| formula | space group | functional | result |
|---|---|---|---|
| PrBi2O4Cl | P4/mmm | r2SCAN+rVV10 | modulus of rigidity (G) 37 GPa; Young's modulus (Y) 96 GPa |
| LaPd2VO6 | P-1 | DFT-r2SCAN | calculated density 5.79 g/cm3; ΔE vs. competing phases 46 meV per atom; cohesive energy 5.55 eV atom⁻¹ |
| Cu2FeF6 | P21212 | r2SCAN+U | net magnetization 0.00 μB/atom |
| FeNi2Ge3 | Pnma | DFT-r2SCAN | maximum on-site magnetic moment 1.93 μB; saturation magnetization 0.00 T; absolute value of the spin polarization at EF 0.00 %; ferromagnetic stabilization energy relative to the lowest competing magnetic order -32 meV per magnetic atom |
| Be2AlGe2N5 | P2_1 | DFT-r2SCAN | computed smallest direct band-gap energy Eg,dir 4.17 eV |
| Ti2Co3RhSn2 | Pn-3m | DFT-r2SCAN | computed band gap 0.00 eV |
| CaTi2Te5 | P-1 | DFT-r2SCAN | mean atomic volume 30.1 Å³/atom |
| Pb3O2 | P4/nmm | r2SCAN+rVV10 | ΔHf -1.00 eV atom⁻¹ |
| HoTi3Sn | Pmma | DFT-r2SCAN | ΔHf -0.36 eV atom⁻¹ |
| Ni10Co7Fe6Si7O40 | P1 | DFT-r2SCAN | bulk modulus K 201 GPa |
| LaMn4C4 | Cm | DFT-r2SCAN | maximum on-site magnetic moment 2.63 μB; saturation magnetization 0.67 T; absolute value of the spin polarization at EF 2 %; ferromagnetic stabilization energy relative to the lowest competing magnetic order -49.5 meV per magnetic atom |
| Sc2In2N3 | P-3m1 | DFT-r2SCAN | calculated density 6.21 g/cm3; ΔE vs. competing phases 69 meV per atom; cohesive energy 5.09 eV atom⁻¹; Fermi-level density of states 0.08 per eV per atom |